First-principles data

With DFT (PBEsol), we obtain for NbZrPb$_2$O$_6$ (space group P4/mmm, tetragonal) (starting symmetry: Pmmm) a mean atomic volume of 13.7 Å³/atom.
Calculations on WSnO$_5$ (space group Pmn2$_1$, orthorhombic) (under biaxial strain of -3% in the (001) plane) with DFT (PBE) yield an avg. in-plane stress (+ = tension) of -8.412 GPa.
Calculations on VTiO$_4$ (space group Pmmm, orthorhombic) ((001) in-plane biaxial strain of -1.5%, no out-of-plane cell relaxation) with DFT (PBE) (remark: doubtful) yield an E$_{strained}$ − E$_{unstrained}$ of 9.454 meV atom⁻¹.
With LDA+SOC, we obtain for a freestanding sheet of MoTaSeTe$_3$ (uniaxial strain of +0.5% in the sheet plane, transverse to the shortest primitive vector) (remark: doubtful) an E$_{vac}$ − E$_F$ of 5.17 eV.
Calculations on ordered In$_{0.5}$Ga$_{0.5}$Te (space group I4/mcm, tetragonal) (+0.8% [001] uniaxial strain) with DFT (PBEsol) yield a mean transverse normal strain of -0.238 %.
Calculations on BaFe2ZrO6 (space group R3) with CHGNet 0.3.0 (machine-learned potential) yield a mean atomic volume of 13.0 Å³/atom.
With DFT-LDA, we obtain for Cs$_6$OCl$_4$ (space group R$\bar{3}$c, rhombohedral) (in the Cs$_6$OBr$_4$ lattice) (remark: doubtful) a m$_h$* (harmonic average over directions) of 5.744 m_e.
Calculations on indium(III) phosphide (InP) (space group P6$_3$mc, hexagonal) (in the InAs lattice) with PET-MAD-S 1.6 (machine-learned potential) yield a lowest zone-centre optic mode frequency (negative when imaginary) of 63.20 1/cm.